Simulation summary

compound; symmetry; functional; calculated least direct gap [eV]; calculated band gap with spin-orbit coupling [eV]
Cs₂(O₂)F₆; P1, triclinic; DFT-HSE06; 2.85; 2.85